interstitial H near the interface of SiO2 on Si0.75Ge0.25(001) strained to Si, 0.6 Å into the amorphous SiO2 from interface 1, bonded to 1 Si at charge +1, bonded to 1 Si at charge -1; HSE06 (remark: one site in one model; its rebonding leaves an atom further out short of a bond; this method missed its lab check); isotropic Si-29 hyperfine coupling of the atom with the most spin (charge state 0) -223.5 MHz